Simulation summary

V5Mn4Fe2 in I4/mmm, (107)-oriented surface by r2SCAN => electron work function 4.06 eV
Sr2Pt2In in C2/c, (11-1)-oriented surface by r2SCAN+rVV10 => electron work function 3.06 eV
SrCaN in R-3m, (01-18)-oriented surface by r2SCAN+rVV10 => electron work function 2.46 eV
V3Be2Si in Cmcm, (113)-oriented surface by r2SCAN => electron work function 4.82 eV
Hf6MnOs5 in Immm, (323)-oriented surface, without spin polarization by r2SCAN => electron work function 3.70 eV
Ca9W2O9 in P4/nmm, (001) surface by r2SCAN => electron work function 3.99 eV
CaCoGa5 in P4/mmm, (102)-oriented surface, without spin polarization by r2SCAN => electron work function 3.96 eV
Ba4Nb9O16 in I4/mmm, (001)-oriented surface by r2SCAN => electron work function 1.13 eV